Computed values

## nickel germanate (Fd3̄m, no. 227), -0.75% equibiaxial strain in (001)
DFT (PBEsol) results
total magnetic moment per atom: 0.57 Bohr magnetons per atom